At the G0W0@ωB97X-D3(BJ)//ωB97X-D3(BJ) level, gaseous Ta(NtBu)Br (name: bromo(tert-butylimido)tantalum) (remark: not checked against measurements; a ground state's spin is unsure; spin-contaminated) shows a binding energy of occupied level 13 (counted from the highest, with levels of like energy grouped) of 22.9 eV, a binding energy of occupied level 14 (counted from the highest, with levels of like energy grouped) of 23.6 eV and a binding energy of occupied level 15 (counted from the highest, with levels of like energy grouped) of 26.7 eV. At the G0W0@ωB97X-D3(BJ)//ωB97X-D3(BJ) level, gaseous Pt(MeCp)Me2(NH2) (name: amidodimethyl(methylcyclopentadienyl)platinum) (remark: not checked against measurements) shows a binding energy of occupied level 13 (counted from the highest, with levels of like energy grouped) of 14.2 eV, a binding energy of occupied level 14 (counted from the highest, with levels of like energy grouped) of 14.7 eV, a binding energy of occupied level 15 (counted from the highest, with levels of like energy grouped) of 14.8 eV, a binding energy of occupied level 16 (counted from the highest, with levels of like energy grouped) of 15.1 eV, a binding energy of occupied level 17 (counted from the highest, with levels of like energy grouped) of 17.0 eV and a binding energy of occupied level 18 (counted from the highest, with levels of like energy grouped) of 18.0 eV. According to G0W0@ωB97X-D3(BJ)//ωB97X-D3(BJ), gaseous TaF5(OH2) (name: aquapentafluorotantalum) (remark: not checked against measurements) has a binding energy of occupied level 13 (counted from the highest, with levels of like energy grouped) of 36.8 eV. According to G0W0@ωB97X-D3(BJ)//ωB97X-D3(BJ), gaseous Ta(NtBu)(NEtMe) (name: (tert-butylimido)(ethylmethylamido)tantalum) (remark: not checked against measurements) has a binding energy of occupied level 13 (counted from the highest, with levels of like energy grouped) of 15.1 eV, a binding energy of occupied level 14 (counted from the highest, with levels of like energy grouped) of 15.4 eV, a binding energy of occupied level 15 (counted from the highest, with levels of like energy grouped) of 16.1 eV, a binding energy of occupied level 16 (counted from the highest, with levels of like energy grouped) of 16.5 eV, a binding energy of occupied level 17 (counted from the highest, with levels of like energy grouped) of 17.4 eV and a binding energy of occupied level 18 (counted from the highest, with levels of like energy grouped) of 19.6 eV. At the G0W0@ωB97X-D3(BJ)//ωB97X-D3(BJ) level, gaseous IrO(OH)2 (name: dihydroxooxoiridium) (remark: not checked against measurements) shows a binding energy of occupied level 13 (counted from the highest, with levels of like energy grouped) of 18.0 eV, a binding energy of occupied level 14 (counted from the highest, with levels of like energy grouped) of 29.2 eV, a binding energy of occupied level 15 (counted from the highest, with levels of like energy grouped) of 30.1 eV and a binding energy of occupied level 16 (counted from the highest, with levels of like energy grouped) of 31.5 eV. According to G0W0@ωB97X-D3(BJ)//ωB97X-D3(BJ), gaseous Ti(OiPr) (name: isopropoxotitanium) (remark: not checked against measurements; a ground state's spin is unsure) has a binding energy of occupied level 13 (counted from the highest, with levels of like energy grouped) of 29.5 eV. According to G0W0@ωB97X-D3(BJ)//ωB97X-D3(BJ), gaseous WCl4(OiPr)2 (name: tetrachlorodiisopropoxotungsten) (remark: not checked against measurements) has a binding energy of occupied level 13 (counted from the highest, with levels of like energy grouped) of 13.3 eV, a binding energy of occupied level 14 (counted from the highest, with levels of like energy grouped) of 13.4 eV, a binding energy of occupied level 15 (counted from the highest, with levels of like energy grouped) of 13.8 eV, a binding energy of occupied level 16 (counted from the highest, with levels of like energy grouped) of 13.9 eV, a binding energy of occupied level 17 (counted from the highest, with levels of like energy grouped) of 14.0 eV and a binding energy of occupied level 18 (counted from the highest, with levels of like energy grouped) of 14.2 eV. At the G0W0@ωB97X-D3(BJ)//ωB97X-D3(BJ) level, gaseous RhHCl2 (name: dichlorohydridorhodium) (remark: not checked against measurements; a ground state's spin is unsure) shows a binding energy of occupied level 13 (counted from the highest, with levels of like energy grouped) of 14.1 eV, a binding energy of occupied level 14 (counted from the highest, with levels of like energy grouped) of 14.2 eV, a binding energy of occupied level 15 (counted from the highest, with levels of like energy grouped) of 14.8 eV, a binding energy of occupied level 16 (counted from the highest, with levels of like energy grouped) of 14.8 eV, a binding energy of occupied level 17 (counted from the highest, with levels of like energy grouped) of 15.2 eV and a binding energy of occupied level 18 (counted from the highest, with levels of like energy grouped) of 24.7 eV. At the G0W0@ωB97X-D3(BJ)//ωB97X-D3(BJ) level, gaseous HtBu-amd (name: N,N'-di-tert-butylacetamidine) shows a binding energy of occupied level 13 (counted from the highest, with levels of like energy grouped) of 15.3 eV, a binding energy of occupied level 14 (counted from the highest, with levels of like energy grouped) of 15.8 eV, a binding energy of occupied level 15 (counted from the highest, with levels of like energy grouped) of 16.3 eV, a binding energy of occupied level 16 (counted from the highest, with levels of like energy grouped) of 17.2 eV, a binding energy of occupied level 17 (counted from the highest, with levels of like energy grouped) of 18.8 eV and a binding energy of occupied level 18 (counted from the highest, with levels of like energy grouped) of 19.6 eV. According to G0W0@ωB97X-D3(BJ)//ωB97X-D3(BJ), gaseous MoSF2 (name: difluorosulfidomolybdenum) (remark: not checked against measurements) has a binding energy of occupied level 13 (counted from the highest, with levels of like energy grouped) of 35.8 eV. At the G0W0@ωB97X-D3(BJ)//ωB97X-D3(BJ) level, gaseous WCp2 (name: bis(cyclopentadienyl)tungsten) (remark: not checked against measurements) shows a binding energy of occupied level 13 (counted from the highest, with levels of like energy grouped) of 13.9 eV, a binding energy of occupied level 14 (counted from the highest, with levels of like energy grouped) of 17.4 eV, a binding energy of occupied level 15 (counted from the highest, with levels of like energy grouped) of 17.8 eV, a binding energy of occupied level 16 (counted from the highest, with levels of like energy grouped) of 22.4 eV, a binding energy of occupied level 17 (counted from the highest, with levels of like energy grouped) of 26.5 eV and a binding energy of occupied level 18 (counted from the highest, with levels of like energy grouped) of 27.0 eV. At the G0W0@ωB97X-D3(BJ)//ωB97X-D3(BJ) level, gaseous RuMeF (name: fluoro(methyl)ruthenium) (remark: not checked against measurements) shows a binding energy of occupied level 13 (counted from the highest, with levels of like energy grouped) of 14.7 eV, a binding energy of occupied level 14 (counted from the highest, with levels of like energy grouped) of 15.3 eV, a binding energy of occupied level 15 (counted from the highest, with levels of like energy grouped) of 21.8 eV and a binding energy of occupied level 16 (counted from the highest, with levels of like energy grouped) of 34.3 eV. At the G0W0@ωB97X-D3(BJ)//ωB97X-D3(BJ) level, gaseous HfBr(NMe2)3 (name: bromotris(dimethylamido)hafnium) (remark: not checked against measurements) shows a binding energy of occupied level 13 (counted from the highest, with levels of like energy grouped) of 22.9 eV and a binding energy of occupied level 14 (counted from the highest, with levels of like energy grouped) of 27.2 eV. At the G0W0@ωB97X-D3(BJ)//ωB97X-D3(BJ) level, gaseous SbOBr2 (name: dibromooxoantimony) (remark: not checked against measurements) shows a binding energy of occupied level 13 (counted from the highest, with levels of like energy grouped) of 13.8 eV, a binding energy of occupied level 14 (counted from the highest, with levels of like energy grouped) of 14.7 eV, a binding energy of occupied level 15 (counted from the highest, with levels of like energy grouped) of 18.0 eV, a binding energy of occupied level 16 (counted from the highest, with levels of like energy grouped) of 24.2 eV, a binding energy of occupied level 17 (counted from the highest, with levels of like energy grouped) of 24.7 eV and a binding energy of occupied level 18 (counted from the highest, with levels of like energy grouped) of 24.8 eV. At the G0W0@ωB97X-D3(BJ)//ωB97X-D3(BJ) level, gaseous FeI2 (name: iron diiodide) (remark: not checked against measurements) shows a binding energy of occupied level 13 (counted from the highest, with levels of like energy grouped) of 20.9 eV and a binding energy of occupied level 14 (counted from the highest, with levels of like energy grouped) of 21.2 eV. According to G0W0@ωB97X-D3(BJ)//ωB97X-D3(BJ), gaseous WOBr3 (name: tribromooxotungsten) (remark: not checked against measurements) has a binding energy of occupied level 13 (counted from the highest, with levels of like energy grouped) of 14.5 eV, a binding energy of occupied level 14 (counted from the highest, with levels of like energy grouped) of 24.3 eV, a binding energy of occupied level 15 (counted from the highest, with levels of like energy grouped) of 24.7 eV and a binding energy of occupied level 16 (counted from the highest, with levels of like energy grouped) of 29.1 eV.